First-principles data

GGA-PBEsol gives a neutral missing Pd atom (v$_\text{Pd}$) (next to 8 Pd and 4 Pt) in RhPtPd$_6$ [P4/mmm, #123] (32-atom host supercell) a density of electronic states g(E) within roughly 0.4 eV on either side of the Fermi level of 1.651 states/eV per atom.